Simulation summary

- Zn4SeS3 (R3m, rhombohedral), F_S, 3a (0, 0, 0.56), allowed μ_i giving the lowest defect ΔH_f: r2SCAN with HSE06 band edges formation energy in the +1 charge state with the Fermi level at the valence band maximum -0.19 eV, formation energy in the -1 charge state with the Fermi level at the valence band maximum 3.81 eV